Relaxed structures from a DFT study of Ag on Zn's site next to Si on Zn's site in ZnO (P63mc)

They can include metastable forms, forms that only their symmetry keeps from distorting, and reference structures, such as a clean host or a free molecule. Many lattices were held, and may come from another functional. Learned potentials proposed many of the starting structures, and made any amorphous part.

A supercell with the defect (1 Ag, 70 O, 1 Si and 68 Zn atoms, charge +1), relaxed in r2SCAN:
140
Lattice="0 11.2078 -5.2115 8.0885 -8.4059 -5.2115 -8.0885 -8.4059 -5.2115" pbc="T T T"
O 0 -3.721 -13.654
O 0.001 -9.35 -13.646
O 1.636 -6.525 -13.332
Zn -0.025 -7.485 -12.997
Zn -1.608 -4.673 -13.033
Zn 1.612 -4.629 -12.997
Zn -3.246 -1.879 -13.042
Zn 0.013 -1.86 -13.044
Zn 3.253 -1.868 -13.025
O -3.232 -1.868 -11.061
O 3.239 -1.876 -11.054
O -0.014 -1.824 -11.057
O 1.58 0.921 -11.057
O -0.013 -13.048 -11.04
O -1.617 -10.276 -11.04
O 1.634 -10.287 -11.047
O -3.24 -7.459 -11.049
O -0.016 -7.493 -10.998
O -1.611 -4.668 -11.048
O 1.62 -4.625 -11.009
O 4.792 0.925 -11.05
O -4.393 0.96 -11.048
O -1.763 1.1 -10.949
Zn 1.634 -6.533 -10.501
Zn -0.008 -14.94 -10.428
Zn 1.641 -12.168 -10.441
Zn -1.624 -12.139 -10.405
Zn 0.013 -9.361 -10.418
Zn -1.618 -6.533 -10.416
Zn -3.24 -3.748 -10.445
Zn -0.007 -3.711 -10.425
Zn 3.26 -3.738 -10.415
Zn -1.632 -0.968 -10.429
Zn -4.846 -0.941 -10.421
Zn 1.637 -0.943 -10.417
Zn 4.864 -0.936 -10.422
Ag -6.588 1.778 -10.381
Si -3.165 1.845 -10.441
Zn 0.06 1.917 -10.408
Zn 3.208 1.87 -10.426
Zn 6.43 1.862 -10.421
O -3.208 1.854 -8.773
O 1.636 -12.155 -8.458
O -3.23 -9.34 -8.467
O 1.633 -6.537 -8.493
O -3.24 -3.741 -8.467
O -4.835 -0.933 -8.462
O -1.625 -0.924 -8.47
O 0.001 1.882 -8.453
O -1.621 4.645 -8.475
O -4.829 4.657 -8.456
O 1.619 4.683 -8.46
O -1.622 -12.123 -8.403
O 0.003 -9.356 -8.415
O 3.237 -9.345 -8.445
O -1.628 -6.552 -8.414
O -4.834 -6.549 -8.447
O 4.858 -6.531 -8.419
O 6.468 -3.751 -8.439
O -6.467 -3.738 -8.444
O -0.008 -3.73 -8.444
O 3.255 -3.732 -8.442
O 1.615 -0.93 -8.444
O 4.857 -0.932 -8.439
O 3.224 1.873 -8.447
O 6.468 1.867 -8.44
O 4.856 4.667 -8.445
Zn -1.621 -10.259 -7.875
Zn -3.241 -7.486 -7.875
Zn 0.034 -7.465 -7.864
Zn 1.629 -4.675 -7.857
Zn -4.853 -10.253 -7.844
Zn 1.638 -10.292 -7.824
Zn 4.863 -10.271 -7.807
Zn 3.232 -7.475 -7.829
Zn -4.854 -4.679 -7.822
Zn -1.626 -4.667 -7.843
Zn 4.855 -4.666 -7.779
Zn -6.47 -1.87 -7.813
Zn -3.233 -1.892 -7.824
Zn 0.006 -1.87 -7.821
Zn 3.239 -1.867 -7.818
Zn 6.469 -1.882 -7.814
Zn -4.861 0.891 -7.799
Zn -1.573 0.916 -7.838
Zn 1.628 0.933 -7.809
Zn 4.848 0.941 -7.82
Zn 3.232 3.741 -7.829
Zn -3.226 3.756 -7.826
Zn 0.016 3.757 -7.813
Zn -1.609 6.533 -7.803
Zn 1.601 6.551 -7.824
O -0.282 9.164 -5.983
O 0.009 -7.467 -5.872
O -6.464 -7.275 -5.931
O -1.642 -4.716 -5.862
O 1.617 -4.663 -5.871
O -3.228 -1.874 -5.86
O -1.632 0.959 -5.901
O -3.24 3.688 -5.885
O -3.205 -7.786 -5.759
O 3.223 -7.474 -5.848
O 6.463 -7.474 -5.833
O -4.798 -4.686 -5.843
O 4.844 -4.666 -5.803
O -0.016 -1.868 -5.85
O 3.226 -1.866 -5.837
O -4.799 0.916 -5.84
O 1.608 0.93 -5.836
O 0.008 3.746 -5.849
O 3.223 3.741 -5.848
O -1.651 6.466 -5.841
O 1.634 6.571 -5.842
Zn -0.013 -3.75 -5.258
Zn 4.85 -0.927 -5.254
Zn -4.886 -6.533 -5.196
Zn -1.569 -6.539 -5.218
Zn 1.629 -6.515 -5.226
Zn 4.846 -6.548 -5.216
Zn -3.214 -3.723 -5.196
Zn 3.219 -3.732 -5.203
Zn -4.841 -0.948 -5.204
Zn -1.629 -0.91 -5.244
Zn 1.605 -0.941 -5.216
Zn -3.227 1.858 -5.161
Zn -0.006 1.878 -5.228
Zn 3.226 1.875 -5.221
Zn -1.633 4.624 -5.196
Zn 1.618 4.688 -5.211
Zn -0.037 7.428 -5.2
O -0.01 -3.774 -3.293
O -1.643 -0.913 -3.285
O -0.021 1.873 -3.267
O -3.221 -3.738 -3.23
O 3.229 -3.715 -3.21
O 1.616 -0.949 -3.227
Zn -0.039 -1.892 -2.674
Zn -1.611 0.924 -2.593
Zn 1.595 0.937 -2.634
Zn 0.002 3.725 -2.591
